Simulation summary

AuRhO2 in P63/mmc by DFT-LDA -> effective mass of electrons 0.53 m₀